Calculations on a regular Si-Si bond with added H and OH near the interface of Si4O5N2 on Si(001) (in the amorphous Si$_{4}$O$_{5}$N$_{2}$, 0.1 Å away from interface 2) with r2SCAN meta-GGA (remark: one site in one model; shallow levels aren't counted; a lower structure may be missing; its depth differs with its charge) yield a stable charge q for E$_{V}$ ≤ E$_{F}$ ≤ E$_{C}$ of Si of 0.00 e.

Calculations on hydroxylated monoclinic ZrO$_{2}$(001), with 7.5 bridging OH per nm², after replacing 5.6 OH per nm² by Cl (surface area of 1.07 nm² per cell) with r2SCAN+rVV10 yield a vacuum-referenced VBM of the slab's upper half of -7.48 eV and a local LUMO energy in the slab's upper half (vacuum level as zero) of -3.77 eV.

Calculations on Si-site Hg (HgSi) in 4H-SiC (4H polytype, charge +1, spin 3/2, on the hexagonal site of Si, about C3v symmetry, nucleus: C with 3 Si at 1.86 Å and 1 Hg at 2.19 Å, with the most spin, mean of 4 alike) with HSE06 hybrid DFT yield a carbon-13 contact hyperfine coupling of 10.0 MHz, an axial component b of the carbon-13 hyperfine tensor (A∥ = a + 2b) of 12.6 MHz, a local spin population from Voronoi analysis of 0.440 electrons, a N$_{s}$↑ − N$_{s}$↓ in the atom's PAW sphere of 0.012 electrons and a net p-electron spin within the atom's projector augmented-wave sphere of 0.238 electrons.

With DFT (PBEsol), we obtain for diffusion of F along the Σ11 (113)[1$\bar{1}$0] symmetric tilt GB in fcc Ir (remark: the same calculation in r2SCAN missed its lab check) a solute segregation energy from the preferred site in bulk iridium (negative for binding) of -1.09 eV.

With DD-r2SCAN, we obtain for the O-Mn pair (ON–MnGa) in wurtzite GaN (most stable geometry for each charge state) (remark: the pair may not be bound; not checked against measurements) an algebraically smallest eigenvalue of P$_{ij}$, the elastic dipole tensor, in the +2 charge state with E$_{F}$ at the valence-band edge (positive if the crystal expands) of -4.8 eV, a median eigenvalue of P$_{ij}$ for q = +2 and E$_{F}$ = E$_{v}$ (positive = lattice expansion) of 2.5 eV and an elastic dipole tensor, max. principal value (q = +2, E$_{F}$ at VBM, > 0 for expansion) of 8.7 eV.

With HSE06 hybrid DFT, we obtain for Ir on Ge's site in rutile GeO2 in P42/mnm (in its lowest form at each charge) (remark: the supercell may bias an open shell's anisotropy; not checked against measurements) an algebraically smallest eigenvalue of P$_{ij}$, the elastic dipole tensor, in the +1 charge state with E$_{F}$ at the valence-band edge (positive if the crystal expands) of 4.8 eV, a median eigenvalue of P$_{ij}$ for q = +1 and E$_{F}$ = E$_{v}$ (positive = lattice expansion) of 6.0 eV and an elastic dipole tensor, max. principal value (q = +1, E$_{F}$ at VBM, > 0 for expansion) of 12.6 eV.

With HSE06 hybrid DFT, we obtain for a near-interface H interstitial at HfO$_{2}$ on GaAs(110) (6.2 Å into the GaAs from interface 2, the lower (110) face of GaAs against HfO2, bonded to 1 As + 1 Ga at charge +1, bonded to 1 Ga at charge -1) (remark: one site in one model; a metastable level; this method missed its lab check; includes rebonding) a vertical transition level relative to the valence band maximum of GaAs, q = 0 → -1 of 1.82 eV, an E$_{rel}$ (q: 0 → -1, after the vertical transition) of 1.47 eV and a mass-weighted structural difference between the equilibrium geometries in charge states 0 and -1 of 10.1 amu^½ Å.

Calculations on one impact of a neutral 35 eV Ar atom on initially clean Si(100)-p(2×2) buckled-dimer surface with F at a coverage of 13.5 × 10¹⁴ cm⁻² (θ = 0° from the surface normal, impact parameter b = 0.72 Å (F, height 1.0 Å) and 1.81 Å (Si, depth 0.2 Å), T$_{slab}$ = 0 K, depth = 0 at the topmost host atom, negative above) with r2SCAN molecular dynamics (remark: one trajectory, not a mean) yield a total kinetic energy of the slab atoms after 299.3 fs of 8.88 eV and a total kinetic energy of the slab atoms after 466.9 fs of 8.73 eV.